Within r²SCAN, CaFS2Sc in P4/nmm is found to have a calcium phonon band centre of 205 cm-1, a scandium phonon band centre of 200 cm-1, a sulfur phonon band centre of 222 cm-1 and a fluorine phonon band centre of 291 cm-1. Within HSE06 with spin–orbit coupling, electron transport in AlAsIn2Se3 in Cm is found to have a Seebeck coefficient at 600 K and a carrier concentration of 1e+18 cm⁻³ of -349 μV/K, a Seebeck coefficient at 600 K and a carrier concentration of 1e+19 cm⁻³ of -167 μV/K and a Seebeck coefficient at 600 K and a carrier concentration of 1e+20 cm⁻³ of -60 μV/K.